Calculated properties

- monolayer ZrNCl on TiS2: r²SCAN+rVV10 with HSE06 band edges (remark: this method failed a lab check: a barrier's change between two contacts, against spectra) n-SBH 1.42 eV, p-SBH 1.46 eV
- Cmcm CrB(010)/F-43m ZnSe(110): r²SCAN+rVV10 (remark: this method failed a lab check: work of separation) separation work 1.90 J m-2
- P3$_1$21 Te(10-10)/I4$_1$/amd HfSiO$_4$(100) heterointerface: r²SCAN+rVV10 with HSE06 band edges valence-band offset (Te minus HfSiO$_4$) 3.59 eV, conduction-band offset (Te minus HfSiO$_4$) -3.29 eV
- Fm-3m Co$_2$MnSi(110)/R-3m B$_6$As(01-12): r²SCAN+rVV10 shortest nearest-neighbour distance across the interface 2.03 Å, potential step due to the interface dipole 0.229 eV
- P6$_3$/mmc Cr$_2$AlC(0001)/Fm-3m Xe(111) interface: r²SCAN+rVV10 with HSE06 band edges (remark: this method failed a lab check: a barrier's change between two metals on one substrate) n-SBH 3.25 eV, p-SBH 3.72 eV
- BaCuAlSi2S7 (space group P31), (01-13) surface: r²SCAN surface energy γ 0.42 J m-2
- interface between Fe(110) and SrO-ended SrTiO$_3$(001) (cubic perovskite type): r²SCAN+rVV10 with HSE06 band edges n-SBH 0.288 eV
- In$_{0.4375}$Ga$_{0.5625}$As$_{0.625}$P$_{0.375}$/In$_x$Al$_{1-x}$P (x = 0.5) interface on a (001) GaAs substrate: HSE06+SOC conduction-band offset (In$_{0.5}$Al$_{0.5}$P minus In$_{0.4375}$Ga$_{0.5625}$As$_{0.625}$P$_{0.375}$) 0.295 eV, valence-band offset (In$_{0.4375}$Ga$_{0.5625}$As$_{0.625}$P$_{0.375}$ minus In$_{0.5}$Al$_{0.5}$P) 0.704 eV, calculated bandgap of In$_{0.4375}$Ga$_{0.5625}$As$_{0.625}$P$_{0.375}$ 1.20 eV, calculated bandgap of In$_{0.5}$Al$_{0.5}$P 2.20 eV